[B2GP-PLYP-D3(BJ)//ωB97X-D3(BJ)] the gas-phase ion-pair formation e⁻ + CH2FCH2 → C2H4⁺ + F⁻ + e⁻, parent molecule: 2-fluoroethyl radical (remark: not checked against measurements): thermodynamic threshold (T = 0 K) = 8.90 eV